First-principles data

Formula  Symmetry  System  Theory  Remark  Result
gas-phase protolysis Rh(MeCp)(chd) + HCOOH → Rh(HCOO)(chd) + MeCpH  -  MeCpH: 1-methylcyclopentadiene, chd: 1,3-cyclohexadiene  r2SCAN-D4//ωB97X-D3(BJ)  the same calculation in ωB97M-V missed its lab check on activation energies; the saddle lies below the separated products  activation enthalpy at 298 K (from separated reactants, singlet path) 80.0 kJ/mol
α-germanium  -  F_i-Sn_Ge pair, lattice fixed at experiment, defect charge +1, C1 symmetry slightly distorted from Cs  HSE  -  bond length F-Ge (at the defect, 64-site cell, one k-point) 1.873 Å
elementary step N2H4* → NH2NH* + H* over Mo(321) in the presence of 1.2 adsorbed PhEt molecules per nm²  -  1.67 nm² cell, PhEt: ethylbenzene  harmonic transition-state theory on rev-vdW-DF2  this method missed its lab check on clean surfaces' barriers  log10 of the forward rate constant in s⁻¹ (200 °C) 9.3; log10 of the forward rate constant in s⁻¹ (300 °C) 10.0; log10 of the forward rate constant in s⁻¹ (400 °C) 10.4; log10 of the backward rate constant in s⁻¹ (300 °C, per site at unit coverages) -1.6
the reaction CH2C(CH)CH2* → CH2C(CH)CH* + H* on Al/Ru-terminated RuAl(110)  -  -  optB88-vdW//rev-vdW-DF2  not checked against measurements  reaction energy (each species adsorbed separately) 0.16 eV
amorphous In-Zn oxide (In:Zn = 1:5)  -  In atom (bonded to 6 O; 2.74 Å from the defect) at interstitial H (charge +1; as a hydroxyl; nearest metals Zn at 2.3 Å, Zn at 2.4 Å, In at 2.5 Å, In at 2.7 Å and Zn at 2.9 Å)  LAK on r2SCAN geometries  such values missed their lab check, which had only other elements; a learned potential made the glass  quadrupole coupling C_Q of ¹¹⁵In -234 MHz
Al(CH3)Cl2 adsorbed on the Al/Cu-terminated (001) surface of η2-CuAl, indexed with b < c < a  -  -  detailed balance with unit sticking on rev-vdW-DF2  this method missed its lab check on binding energies  log10 of the desorption rate constant in s⁻¹ (200 °C) -3.8; log10 of the desorption rate constant in s⁻¹ (300 °C) -0.2; log10 of the desorption rate constant in s⁻¹ (400 °C) 2.3
amorphous In-Ga-Zn oxide (In:Ga:Zn = 2:3:1)  -  O atom (bonded to 4 In; 2.98 Å from the defect) at an O vacancy with one H 2.5 Å away (charge -1; as H on metal; the missing O was bonded to 2 In, 1 Ga and 1 Zn; the metals nearest to the vacant site are In at 1.6 Å, Ga at 1.7 Å, Zn at 2.3 Å, In at 2.6 Å and In at 3.5 Å)  HSE06 on r2SCAN geometries  such values missed their lab check; a learned potential made the glass; metals trap two of the electrons, and in HSE06 such forms are almost never as stable as charge +1  quadrupole coupling C_Q of ¹⁷O -2.47 MHz
a 3-atom Nb cluster on monolayer 1T-PtSe2  -  lowest form found, unreacted with the surface  rev-vdW-DF2  the same calculation in r2SCAN+rVV10 missed its lab check; an atom lies within the surface; includes the cost of undoing the adatoms' reaction with the surface; includes a reaction with the surface; rests on an intact structure that is metastable against reacting with the surface  binding energy per atom against isolated adatoms (positive if bound) -1.57 eV
ZnO:Ce (P6_3mc, N_Ce = 8.8×10²⁰ cm⁻³, substitutional on 2.08% of the Zn sublattice)  -  periodic array of neutral dopants, undoped r2SCAN lattice, site symmetry m, no SOC  LAK on r2SCAN geometries  the same calculation in HSE06 missed its lab check; another form is close in energy, and other methods may prefer it; the relaxation didn't fully converge  computed change in the band gap on doping (between the host-like band edges) 0.060 eV
oxidative attack of ClO⁻ on the Si–Si bond of the SiH2(OH)–SiH3 cluster model of Si in water  -  etchant conc. 1 M, single-step oxidation, 3 added explicit H₂O  ωB97M-V/SMD//B3LYP-D4  this method missed its lab check; the change with temperature is unreliable; only the oxidant's O transfer was searched, and its Cl transfer may be much faster  Gibbs energy barrier at 80 °C (largest rise from the reactants or any minimum reached first) 47.3 kJ/mol; log10 of the Eyring rate per bond in s⁻¹ (80 °C, 1 mol/L of etchant) 5.9
monoclinic ZrO2  P21/c  La on Zr's site next to N on O's site, in its lowest form at each charge  HSE  the supercell may bias an open shell's anisotropy; its two charges lie on unlike sites or axes; it may have changed its form; not checked against measurements  transition level above the valence band top at -2% biaxial strain in the (001) plane (+1/0) 1.917 eV
gaseous Si(OCH3)2(CH2CH2CH3)(NHSiH2NHSiH2OCH3)  -  -  ωB97X-D3(BJ)  -  dipole moment 1.29 D